First-principles data

Task: estimate the r2SCAN + harmonic transition-state theory result for Si dangling bond back-bonded to two Si and one O near the HfO2/Si(001) interface (0.6 Å into the Si from interface 2, the lower (001) face of Si against HfO2, total charge 0, reaction: Si-H → H in one of that atom's back bonds) (remark: one path at one site in one model; only H's modes are counted; no tunnelling; the same calculation in HSE06 missed its lab check).
Answer: deuterium kinetic isotope effect (kH/kD) on the forward rate constant at 125 °C 1.9 and deuterium kinetic isotope effect (kH/kD) on the forward rate constant at 400 °C 1.6